DFT results

When a B atom (bonded to 3 F, and to O of the surface) of intact adsorbed BF3 on β-Si3N4 (0001) with surface densities of 6.0 nm⁻² for OH and 6.0 nm⁻² for NH (adsorbed at a surface density of 0.67 × 10¹⁴ per cm²) is calculated with HSE06 ΔSCF on r²SCAN+rVV10 geometries (remark: its lab check passed, but had no case like this; the surface is metastable, as it has a lower form; a bond of the surface opens), the binding energy E_b of the boron 1s level with respect to the vacuum level of the surface without adsorbates (calibrated to one measured line) is 198.91 eV.